DFT results

crystal, case, functional, remark, initial-state O 1s core-level shift (CLS) from the mean O binding energy in the defect-free film [eV], initial-state O 1s core-level binding energy shift relative to the same atom in the defect-free structure [eV]
InGaZnO4 (amorphous), "O atom (bonded to 1 In and 3 Zn; 2.74 Å from the defect) at interstitial H (charge -1; as H on metal; nearest metals In at 1.9 Å, In at 2.0 Å, Zn at 3.3 Å, Zn at 3.3 Å and Ga at 3.3 Å)", r²SCAN, "not checked against measurements; a learned potential made the glass; usually not the lowest form at this charge; without the cell's charged background, about 0.2 eV higher per unit of positive charge; with the core hole its sign may differ", -0.36, -0.27